Formula	Symmetry	Case	Theory	Remark	Result
rhombohedral P2SbSn4	R-3m, no. 166	substitutional Bi impurity at the Sn site (6-fold site), 1-in-16 replacement	HSE06	-	near-Fermi-level density of states (DOS, window half-width ≈ 0.4 eV) 0.270 states/eV per atom
CdHg2Se3	Cc	-	r2SCAN	-	unit cell dimension a 7.551 Å; b-axis length 13.08 Å; lattice constant c 7.557 Å
monoclinic GeSiTi	Pm, no. 6	-	SG4	-	enthalpy of mixing ΔH_mix from the Cmcm end members TiSi2 and TiGe2 22.47 meV/atom
CoGe4Ir2	-	film with its surfaces parallel to the (110) planes, slab thickness of about 10 Å, indexed in the ordered cell, Ge atoms nearest the surface replaced with Al	SG4	-	calculated energy band gap 0.00 eV
RhCu3Al6	P3m1	(11-20) surface, 6.2 Å film	HSE06	doubtful: it includes the strain energy of another functional's geometry	surface energy γ 1.39 J/m^2
orthorhombic As3CuGe2(100) slab	Imm2, no. 44	film 5.9 angstroms in thickness	LDA	-	electron work function 4.96 eV
orthorhombic Mo4NbW(100) slab	Cmm2, no. 35	film 4.7 angstroms in thickness	mBEEF	-	near-Fermi-level density of states (DOS, window half-width ≈ 0.2 eV) 1.032 states/eV per atom
orthorhombic Ge3Ti2Zn(010) slab	Amm2, no. 38	film 3.7 angstroms in thickness	r2SCAN	-	electron work function 4.40 eV
orthorhombic GeHfMo	Pnma, no. 62	-	r2SCAN	-	unit cell dimension a 6.984 Å; b-axis length 3.529 Å; lattice constant c 8.312 Å; calculated density 11.25 g/cm^3; mean nearest-neighbor separation 2.624 Å; minimum interatomic distance 2.561 Å
tetragonal IrSi3Y(100) slab	I4mm, no. 107	film 4.2 angstroms in thickness	PBEsol	-	surface energy γ 1.53 J/m^2
theta-manganese mononitride	-	substitutional Cu impurity at the Mn site, 1-in-16 replacement	HSE06	-	substitutional energy 2.70 eV
tetragonal GeO4V	I41md, no. 109	-	MACE-MPA-0 (machine-learned potential)	-	GH 99.77 GPa; polycrystalline Young's modulus (Hill) 256.6 GPa; elastic modulus C11 367.4 GPa; elastic modulus C12 45.80 GPa; elastic modulus C13 153.6 GPa; elastic modulus C33 385.9 GPa
Mo2Nb3Ru	-	film with its surfaces parallel to the (010) planes, ~14 Å thick ({110} of the parent cubic lattice), outermost Ru replaced by Pt	HSE06	doubtful	near-Fermi-level density of states (DOS, window half-width ≈ 0.2 eV) 0.540 states/eV per atom
delafossite silver indium oxide	R-3m, no. 166	substitutional Rh impurity at the In site, 1-in-7 replacement	LDA	doubtful: it includes the strain energy of another functional's geometry	substitutional energy 1.97 eV
rhombohedral CoPt3(11-20) slab	R-3m, no. 166	film 4.1 angstroms in thickness	HSE12s	-	near-Fermi-level density of states (DOS, window half-width ≈ 0.2 eV) 0.297 states/eV per atom; spin polarization near EF -17.76 %; largest local magnetic moment (spin contribution) 2.616 μB
monoclinic C2TaZr(010) slab	C2/m, no. 12	film 8.0 angstroms in thickness	PBEsol	-	mean nearest-neighbor separation 2.173 Å; separation of the film's two opposite outermost atomic planes 6.499 Å; minimum interatomic distance 2.073 Å
monoclinic InIrO4(001) slab	P21/c, no. 14	film 7.8 angstroms in thickness	TASK	-	ionization potential (IP) 5.47 eV
BiSb3S2Se2Te2	Pm	-	r2SCAN+D3(BJ)	-	enthalpy of mixing ΔH_mix from the Pm end members Sb2SSeTe and Bi2SSeTe 3.225 meV/atom
monoclinic Ag2Au6Zn3	C2/m, no. 12	-	PET-OMat-S (machine-learned potential)	-	ΔEf -0.15 eV per atom
rhombohedral TiW	R3, no. 146	substitutional vanadium impurity at the Ti site (12-fold site), 1-in-16 replacement	HSE06	-	near-Fermi-level density of states (DOS, window half-width ≈ 0.4 eV) 0.625 states/eV per atom
orthorhombic MnTa2W(001) slab	Pmma, no. 51	film 8.8 angstroms in thickness	HSE06	doubtful: it includes the strain energy of another functional's geometry	surface energy γ 3.25 J/m^2
B20 NiSi	P213	Rh substituting for Ni, 1 in 16	r2SCAN	-	substitutional energy -0.86 eV
cubic Mo3V	Fm-3m, no. 225	substitutional Ti impurity at the vanadium site, 1-in-8 replacement	SevenNet-0 (machine-learned potential)	-	substitutional energy -0.22 eV
tetragonal NiPt9Ta2	P4/mmm, no. 123	neutral Pt on the Ta site, 24-atom supercell, elemental reference states	r2SCAN	-	formation energy E_f 3.18 eV